gas-phase reaction HfCp2(OiPr)2 → HfCp2(OiPr) + OiPr / a collision-limit estimate on ωB97M-V//PBE0-D3(BJ) (remark: not checked against measurements) / log10 of an upper bound on the high-pressure rate constant in s⁻¹ at 200 °C -26.8 / log10 of an upper bound on the high-pressure rate constant in s⁻¹ at 300 °C -18.5 / log10 of an upper bound on the high-pressure rate constant in s⁻¹ at 400 °C -12.7
am-Ga2O3, Ga atom (bonded to 5 O; 2.69 Å from the defect) at an O vacancy (charge +2; the missing O was bonded to 3 Ga; nearest metals Ga at 2.2 Å, Ga at 2.3 Å, Ga at 2.7 Å, Ga at 3.3 Å and Ga at 3.8 Å) / DFT (r2SCAN) (remark: not checked against measurements; a learned potential made the glass; without the cell's charged background, about 0.2 eV higher per unit of positive charge; with the core hole its sign may differ) / initial-state Ga 1s core-level shift (CLS) from the mean Ga binding energy in the defect-free film 0.51 eV / ΔE_B(Ga 1s, initial state) with respect to the same site in the defect-free cell 0.65 eV
orthorhombic NiSi in #62, Al–vacancy defect pair (Al_Ni–V_Ni), minimum-energy geometry along the jump path / DFT (r2SCAN) (remark: a rival form or path lies close; not checked against measurements) / trace of the relaxation volume tensor 2.3 Å3
Me-amd overlayer on the Ru(0001) surface, 1.59 nm² cell, Me-amd: N,N'-dimethylacetamidinate / optB88-vdW//rev-vdW-DF2 (remark: not checked against measurements) / integral formation energy per adsorbate at 0.6 nm⁻² coverage, vs. CH4(g), NH3(g) and H2(g) 2.43 eV / integral formation energy per adsorbate at 1.3 nm⁻² coverage, vs. CH4(g), NH3(g) and H2(g) 2.52 eV / integral formation energy per adsorbate at 1.9 nm⁻² coverage, vs. CH4(g), NH3(g) and H2(g) 2.59 eV / integral formation energy per adsorbate at 2.5 nm⁻² coverage, vs. CH4(g), NH3(g) and H2(g) 2.62 eV / integral formation energy per adsorbate at 3.1 nm⁻² coverage, vs. CH4(g), NH3(g) and H2(g) 2.68 eV / integral formation energy per adsorbate at 3.8 nm⁻² coverage, vs. CH4(g), NH3(g) and H2(g) 2.84 eV
the gas-phase ion-pair formation e⁻ + PI2 → PI⁺ + I⁻ + e⁻ / r2SCAN-D4//ωB97X-D3(BJ) (remark: not checked against measurements) / thermochemical threshold at 0 K 7.79 eV
Ti segregated to the coincidence interface between Mo(110) and Si-terminated 3C-SiC(111), solute coverage 1 atom per 0.84 nm², 6:5 coincidence cell, 19.5° rotation, SiC strained 2.3% and 0.2% / DFT (r2SCAN) (remark: not checked against measurements; an idealized interface, with no sites tried inside the SiC) / min E_seg vs. substitutional solute in bulk Mo (E_seg < 0: segregation favored) -0.19 eV
CF2 adsorbate on a dried a-SiO2 slab with strained, exposed Si and 1.4 free OH groups/nm², adsorbed as the whole molecule, 0.69 per square nanometre / r2SCAN+rVV10 (remark: one small patch, and a learned potential made the glass; the surface is metastable, as it has a lower form; at best metastable, as a reacted form is lower in r2SCAN+rVV10) / deformation energy of the surface 0.02 eV / energy cost of distorting the adsorbate from its free geometry to its adsorbed geometry 0.01 eV / E_int between the deformed adsorbate and surface -0.45 eV / nonlocal dispersion contribution to the adsorption energy -0.12 eV / ZPE change on adsorption 0.04 eV / maximum adsorbate vibrational wavenumber (harmonic approximation) 1259 1/cm
one O2 molecule on free-standing monolayer 1H-WSe2 with two Se vacancies, one in each face and as close as they can be, in its physisorption well / r2SCAN+rVV10 (remark: the molecule can also react with the sheet) / calculated Γ-point band gap (79-atom sheet supercell) 1.16 eV
monoclinic HfO2 in P21/c, As on O's site, on the O site with 3 Hf neighbours at a mean 2.08 Å, net spin 0 μB at charge +7 and 1 μB at charge +6 / hybrid DFT (HSE06) (remark: it has rearranged away from the named sites; one charge is never the lowest (negative U); an unsure charge correction; such values missed their lab check) / Franck–Condon relaxation energy in charge state +7 after a vertical transition from charge state +6 2.24 eV / HR factor, q = +7, starting at the q = +6 geometry 71 / ħω_eff, charge state q = +7, along the +7/+6 configuration coordinate 29 meV / Franck–Condon relaxation energy in charge state +6 after a vertical transition from charge state +7 2.27 eV / HR factor, q = +6, starting at the q = +7 geometry 84 / ħω_eff, charge state q = +6, along the +7/+6 configuration coordinate 25 meV
SiI3* decomposition to SiI2* + I* on the Si termination of C49-TiSi2(021) in the a < c < b cell setting / RPBE//rev-vdW-DF2 (remark: the surface itself rearranges; an adsorbate has partly split; DFT didn't follow the whole path; the saddle is mainly another motion than the bond's breaking) / transition-state energy relative to the adsorbed reactant 0.06 eV
the reaction CCCCC* → CCC* + C2* on Si-terminated Mo3Si(110) / optB88-vdW//rev-vdW-DF2 (remark: the same calculation in rev-vdW-DF2 missed its lab check; the barrier may be far too high, as the path may not begin at the reactant's lowest pose) / transition-state energy relative to the adsorbed reactant 1.45 eV
gaseous Mg(NH2)(NEt2), name: amido(diethylamido)magnesium / ωB97M-V//ωB97X-D3(BJ) / energy of the optimised cation relative to the vertically ionised molecule -0.23 eV
a 5-layer stack of BN in Ab Ca Ab Ba Ac stacking, sites lettered from the bottom, anions in capitals / HSE06 on r2SCAN+rVV10 geometries (remark: not checked against measurements) / atom-averaged electrostatic potential of layer 2 minus that of layer 1 (counting from the bottom) -88.0 mV / atom-averaged electrostatic potential of layer 3 minus that of layer 2 (counting from the bottom) 114.0 mV / atom-averaged electrostatic potential of layer 4 minus that of layer 3 (counting from the bottom) 3.8 mV / atom-averaged electrostatic potential of layer 5 minus that of layer 4 (counting from the bottom) 89.0 mV
Zn cluster with 6 atoms on H-covered Si(111), at one H per top Si atom, most stable cluster geometry obtained, surface reaction not included / rev-vdW-DF2 (remark: the same calculation in r2SCAN+rVV10 missed its lab check; a larger cell may hold a lower, longer shape; rests on an intact structure that is metastable against reacting with the surface) / energy released per atom when isolated adatoms aggregate into the cluster (positive if exothermic) 0.16 eV / reaction energy for cluster(N) → cluster(N−1) + isolated adatom, all adsorbed 0.24 eV / formation energy per metal atom (reference: bulk metal) 0.84 eV / E_b/n relative to isolated gas-phase atoms (positive = bound) 0.27 eV / reaction energy for dissociation into adsorbed fragments of 4 and 2 atoms 0.35 eV / reaction energy for dissociation into adsorbed fragments of 3 and 3 atoms 0.42 eV
HfZrO4 in #4, substitutional S impurity at the O site (S_O), ordered alloy structure, 2a position with a local environment of 2 Zr, 1 Hf and 1 O, site–neighbour distances averaging 2.21 Å / r2SCAN with HSE06 band edges (remark: an unsure finite-size correction; the host's gap may be too narrow) / transition level ε(4+/2+) measured from the VBM 1.33 eV / transition level ε(4+/2+) measured down from the CBM 4.38 eV
a shorted capacitor of polar (Pca21) ZrO2 (111) between Ni(111) electrodes, 6 cation planes thick, fcc Ni strained to fit the film, abrupt single-domain model, polarization counted from cubic fluorite / LDA on r2SCAN+rVV10 geometries (remark: the same calculation in HSE06 missed its lab check) / electron barrier height for polarization directed away from the interface 1.29 eV / electron barrier height for polarization directed toward the interface 1.32 eV / hole barrier height for polarization directed away from the interface 2.49 eV / φ_Bp at the interface where P points from the film into the electrode 2.46 eV
gas-phase RuH2F2 fragmenting into RuH2F and atomic fluorine / r2SCAN-D4//ωB97X-D3(BJ) (remark: not checked against measurements; a species has a lower, rearranged form) / energy required to break the bond at T = 0 K 5.10 eV
gaseous TiH2Cl, name: chlorodihydridotitanium / ωB97X-D3(BJ) / charge on the Ti atom from Hirshfeld population analysis (HPA) 0.53 e / Hirshfeld charge per H atom -0.17 e / charge on the Cl atom from Hirshfeld population analysis (HPA) -0.20 e / Hirshfeld spin on Ti 1.03 / Hirshfeld N_α − N_β for each H atom -0.02 / Hirshfeld spin on Cl 0.01
perovskite SrTiO3 with 1 Ba for Sr in 4 formula units, (001) film at 0% biaxial strain, space group Pm, pseudocubic axes a ≤ b / DFT-PBEsol (remark: the same calculation in r2SCAN+rVV10 missed its lab check; for one orientation of the dopants; the cell is polar, so this may be a frozen ferroelectric's response; r2SCAN+rVV10 missed a lab check of how strain shifts anatase's soft mode; omits the quantum motion that keeps real SrTiO3 non-polar) / soft phonon frequency for polarization along a 88 1/cm / soft TO mode frequency for E ∥ b 88 1/cm / soft-mode frequency (E ∥ c) 88 1/cm / soft-mode fraction of the ionic dielectric constant along a 0.11 / fractional soft-mode contribution to ε_ion along b 0.11 / proportion of the ionic dielectric response along c arising from the soft phonon 0.61
TiB2 in #191, Si in an interstitial position (Si_i) / DFT (r2SCAN) (remark: not checked against measurements; may not be converged with the cell's size; it pushes an atom of B off its site) / Si defect formation energy (reference: elemental bulk Si) 8.54 eV
(benzene)(1,3-cyclohexadiene)ruthenium adsorbed on amorphous Si3N4 with 4.3 NH2 and 4.3 NH per nm², adsorbed as the whole molecule, 0.86 per square nanometre / r2SCAN+rVV10 (remark: one small patch, and a learned potential made the glass; the surface is metastable, as it has a lower form) / deformation energy of the surface 0.02 eV / energy cost of distorting the adsorbate from its free geometry to its adsorbed geometry 0.04 eV / E_int between the deformed adsorbate and surface -0.94 eV / nonlocal dispersion contribution to the adsorption energy -0.57 eV
bixbyite In2O3, Mg–vacancy defect pair (Mg_In–V_O), charge +1, on the In site with 6 O at 2.13 to 2.23 Å, atom: O with 1 Mg at 2.10 Å and 3 In at 2.11 to 2.27 Å, 2.1 Å from the defect / PBEsol ΔSCF on r2SCAN geometries (remark: such values missed their lab check) / O 1s core-level shift relative to the perfect crystal 0.34 eV
In-Ga-Zn oxide (amorphous, 10:1:1 metal atomic ratio), O atom (bonded to 3 In at 2.05 to 2.09 Å), no defects, quench #2 / DFT (r2SCAN) (remark: such values missed their lab check; a learned potential made the glass) / ¹⁷O quadrupole coupling constant (C_Q) 4.99 MHz / quadrupole asymmetry parameter η 0.64
wet-etch step in which aqueous HF2⁻ and NH4⁺ together break the Si-O bond of the SiO2 model Si(OSiH3)3-OH, 1 M pre-complexed etchant, +3 explicit H2O, associative route / LC-ωPBE-D3(BJ)/SMD//B3LYP-D4 (remark: this method missed its lab check) / ΔG(separated reactants → reactant complex) at 25 °C 27.7 kJ/mol / Gibbs free energy change at 25 °C from the separated reactants to transition state 1 (Si-F bond-forming step) 52.7 kJ/mol / G(first intermediate, adduct) − G(separated reactants) at 25 °C 42.2 kJ/mol / G(TS2) − G(separated reactants) for H transfer at 25 °C 48.3 kJ/mol / relative free energy at 25 °C of the adduct formed as the second intermediate, with the sum of the isolated reactants set to zero 37.7 kJ/mol / free energy at 25 °C of the third activated complex (cleavage of the Si-O bond) with the separated reactants taken as zero 56.2 kJ/mol